DFT results

According to transition-state theory on HSE06-D3(BJ)//r²SCAN+rVV10 (no better than guessing on published processes), the initial uptake of Mo(CO)6 with no inhibitor on Si0.5Ge0.5(100)-(2×1), with one H on each dimer atom versus amorphous SiO2 with 4.1 OH per nm² (at 10 Pa precursor) (remark: r2SCAN+rVV10 missed its lab check on sticking probabilities; first steps on ideal surfaces, not a film's selectivity; one patch of a glass that a learned potential made; the slab has a lower form; this approach missed its lab check on selectivity) has a log10 of the uptake rate on H-terminated SiGe over that on SiO2 (150 °C) of -4.7, a log10 of the uptake rate on H-terminated SiGe over that on SiO2 (250 °C) of -3.6 and a log10 of the uptake rate on H-terminated SiGe over that on SiO2 (350 °C) of -2.8.